First-principles data

At the DFT-r2SCAN level, SrCa6Mg5 (Cmmm) shows an atomic volume of 34 Å³/atom.

At the DFT-r2SCAN level, Ag3AmF7 (Cm) shows an atomic volume of 16 Å³/atom.

According to r²SCAN+rVV10, AcInTe2 (R-3m) has an atomic volume of 39 Å³/atom.

According to DFT-r2SCAN, FePd12Bi3 (P4/mmm) has an atomic volume of 17 Å³/atom.